Calculations on ZnIr2Te4 in Fd-3m with r2SCAN+rVV10 yield a density of 9.09 g/cm³ and a cohesive energy of 4.17 eV/atom. With r2SCAN+rVV10, we obtain for SnBa4P4 in P-43n a density of 4.46 g/cm³, an energy above competing phases of 6 meV/atom and a cohesive energy of 4.09 eV/atom. With r2SCAN, we obtain for AgHg2GaS4 in Pmn21 a density of 6.18 g/cm³, an energy above competing phases of 17 meV/atom and a cohesive energy of 2.73 eV/atom. With r2SCAN+rVV10, we obtain for OsN3F2 in P-1 a density of 4.99 g/cm³, an energy above competing phases of 58 meV/atom and a cohesive energy of 4.87 eV/atom.